{"formula": "Zr2Ti2C3As", "sg": "P6_3/mmc, no. 194", "xc": "r2SCAN", "bulk modulus B_0 [GPa]": 204}
{"formula": "YNi4Zn", "sg": "P-6m2, no. 187", "case": "(10-10)-oriented surface", "xc": "RPBE", "hydrogen adsorption energy calculated with the RPBE functional [eV]": -0.73, "nitrogen adsorption energy calculated with the RPBE functional [eV]": -0.75, "RPBE adsorption energy of H relative to that of N [eV]": 0.02}
{"formula": "AgMg4V3O12", "sg": "I-42d, no. 122", "xc": "HSE06", "calculated E_g (direct) [eV]": 3.94, "calculated fundamental gap including spin–orbit effects [eV]": 3.71}
{"formula": "2H-CuScO2", "xc": "r2SCAN", "mass per unit volume [g cm⁻³]": 4.59, "ΔE vs. competing phases [meV/atom]": 12, "atomisation energy per atom [eV atom⁻¹]": 5.99}
{"formula": "MgTi3N", "sg": "Pm-3m, no. 221", "xc": "r2SCAN", "G-modulus [GPa]": 86, "modulus of elasticity [GPa]": 216}
{"formula": "Hg7SnP4Br6", "sg": "P2_13, no. 198", "xc": "HSE06", "calculated bandgap [eV]": 2.75}
{"formula": "Cd2In8SnSe3S13", "sg": "R3m, no. 160", "xc": "r²SCAN+rVV10", "formation enthalpy [eV atom⁻¹]": -0.74}
{"formula": "Ru9Zn7Sb8", "sg": "Fm-3m, no. 225", "xc": "r2SCAN", "formation enthalpy [eV atom⁻¹]": -0.22}